First-principles data

1. wurtzite ZnO with an oxygen vacancy at a 180° domain wall on the (10-10) plane, zigzag inversion domain boundary (IDB*), charge state q = +2, one defect per 101 Å² of wall, planar wall motion: LDA on r²SCAN+rVV10 geometries (remark: not checked against measurements) DW migration barrier, defect-free, same wall area 1.590 eV
2. O_N at the 180° (10-10) domain wall in wurtzite AlN, IDB* (zigzag), biaxial (0001) strain of -2%, defect charge state +1, areal density on the wall 1/(92 Å²), wall motion with no bowing or kinks allowed: HSE06 on r²SCAN+rVV10 geometries (remark: not checked against measurements) DW migration barrier, defect-free, same wall area 3.769 eV
3. Y in place of Hf at the 180° domain wall on (110) in polar orthorhombic (Pca21) Hf0.5Zr0.5O2, with the tetragonal pattern reversed and the polar layers in register, cations ordered in planes that alternate along c, charge -1, defect at (0.5, 0.5, 0) of the non-polar parent's cell, one defect per 74 Å² of wall, wall moving with oxygen crossing the cation plane: r²SCAN+rVV10 (remark: not checked against measurements; depends on the cell's width) DW migration barrier, defect-free, same wall area 0.245 eV
4. O vacancy at the 180° domain wall on (100) in polar orthorhombic (Pca2₁) HfO2, tetragonal order retained and polar layers in registry across the DW, defect charge +2, site (0.25, 0.75, 0.25) of the nonpolar reference cell, O site coordination 3, 1 defect/51 Å² of DW, DW propagation by intra-tetrahedral O displacement: PBEsol on r²SCAN+rVV10 geometries (remark: not checked against measurements; depends on the cell's width) DW migration barrier, defect-free, same wall area 0.321 eV